Calculated properties

Formula & System & Method & Remark & Quadrupolar coupling C_Q(²H) [MHz] & EFG asymmetry parameter η \\
\hline
non-crystalline In–Ga–Zn oxide with [In]:[Ga]:[Zn] = 3:1:1 & H atom (neighbours In at 1.85 Å (which has 4 O), In at 1.87 Å (4 O); nearest O at 2.94 and 2.96 Å) at an O vacancy holding two H (charge 0; as two H on metals; the missing O was bonded to 3 In; nearest metals In at 2.0 Å, In at 2.2 Å, In at 2.5 Å, Zn at 2.6 Å and In at 3.6 Å) & LAK on r²SCAN geometries & such values missed their lab check, which had only other elements; a learned potential made the glass & 0.064 & 0.30 \\